Computed values

compound	symmetry	case	method	result
Cs2NaInCl6:Cr3+ (2 GPa)	-	-	our DFT code and PySCF (periodic CASCI)	⁴A_2 → ²E transition energy 1.672 eV; E_abs(⁴T_2) 1.448 eV; hν_em 1.102 eV
BiAsO4	I41/amd	-	DD-r2SCANH with spin-orbit coupling	difference between the lowest direct and fundamental band gaps (E_dir − E_g) in DD-r2SCANH 0.05 eV
Li2MgCl4	Imma	-	r2SCAN+rVV10	net spin moment 0.00 μ_B/atom
Sc3SnB	#221	-	r2SCAN+rVV10	formation energy per atom -0.70 eV atom⁻¹
SmRuGe	#129	-	DFT-PBEsol	crystallographic density D_x 8.96 g/cm^3; density of states at the Fermi level 0.85 per eV per atom
Mg2RuH6	#225	H_{i} defect	the study of a defect in HSE06 (on r2SCAN's structures)	E_C − E_D (HSE06) 0.97 eV; E_A − E_VBM of the defect (HSE06) 3.56 eV; HSE06-calculated depth ΔE of the deepest defect level from the closer of E_c and E_v 0.97 eV
AsClF4	Imm2	-	r2SCAN+rVV10, averaged at 300 K	direction-averaged hole mass 26.15 m₀
β-HfNI	-	-	r2SCAN+rVV10	formation energy per atom -1.64 eV atom⁻¹